Crystal & Symmetry & System & Method & Remark & Result \\
\hline
Ge5Se6 & R-3m, no. 166 & lattice parameters set to Sn5Se6 values & rev-vdW-DF2 & - & DOS near EF (about ±0.4 eV) 0.490 states/eV per atom \\
RuCoNi2Si8 & R-3m & at 6 GPa & DFT-HSE06 & - & DOS near EF (about ±0.4 eV) 0.199 states/eV per atom \\
Ag3AlS4 & Pc, no. 7 & - & DFT-PBEsol & - & DOS near EF (about ±0.4 eV) 0.556 states/eV per atom; energy relative to the ordered I-42m structure 5.042 meV per atom \\
Y6In3O2 & I4/mmm, no. 139 & - & DFT-r2SCAN & - & DOS near EF (about ±0.4 eV) 0.474 states/eV per atom; modulus of rigidity (Hill average) 34.77 GPa; Young's modulus (Voigt–Reuss–Hill average) 89.49 GPa; stiffness matrix element C11 111.4 GPa; stiffness matrix element C12 57.66 GPa; stiffness matrix element C13 45.88 GPa \\
CaMgTi4O8 & Amm2, no. 38 & - & r2SCAN+D3(BJ) & - & DOS near EF (about ±0.4 eV) 0.416 states/eV per atom \\
TaPtGe & Pnma, no. 62 & - & SCAN+rVV10 & - & DOS near EF (about ±0.4 eV) 0.491 states/eV per atom \\
NbSTe & Cm, no. 8 & under 1.5 GPa & SOGGA & doubtful: the average over energy may be far from the value at the Fermi level itself, and can even change the other way & DOS near EF (about ±0.4 eV) 0.715 states/eV per atom \\
ZrTa6C7 & C2/m, no. 12 & (001) plane strained biaxially by +2% & WC & - & DOS near EF (about ±0.4 eV) 0.309 states/eV per atom \\
Ag9Cu3Sn4 & Pm, no. 6 & - & DFT-r2SCAN & - & DOS near EF (about ±0.4 eV) 0.234 states/eV per atom \\
Zr3VS3Se5 & P3m1, no. 156 & - & r2SCAN+D3(BJ) & doubtful: the average over energy may be far from the value at the Fermi level itself, and can even change the other way & DOS near EF (about ±0.4 eV) 0.329 states/eV per atom \\
VW3Se8 & Pmm2, no. 25 & (010) plane strained biaxially by -1.5% & r2SCAN+rVV10 & - & DOS near EF (about ±0.4 eV) 0.286 states/eV per atom \\
NbMo3Se7Te & P3m1, no. 156 & +2% (0001) biaxial strain, out-of-plane dimension fixed & rev-vdW-DF2 & doubtful: the average over energy may be far from the value at the Fermi level itself, and can even change the other way & DOS near EF (about ±0.4 eV) 0.268 states/eV per atom \\
Co8Fe4SnSi3 & Pm-3m, no. 221 & - & DFT-PBEsol & - & DOS near EF (about ±0.4 eV) 1.091 states/eV per atom; spin polarisation near the Fermi level -64.36 %; max. atomic spin moment ms 2.700 μB \\
Lu9Al3O2 & P-3m1, no. 164 & - & DFT-r2SCAN & - & DOS near EF (about ±0.4 eV) 0.692 states/eV per atom \\
Si4CSn2Ge & P1, no. 1 & Cm ordering, 100% unlike pairs & optB88-vdW & - & DOS near EF (about ±0.4 eV) 0.185 states/eV per atom \\
Mn5Co6Ga & Cmmm & - & SOGGA & - & DOS near EF (about ±0.4 eV) 0.738 states/eV per atom; spin polarisation near the Fermi level 73.83 %; max. atomic spin moment ms 2.772 μB \\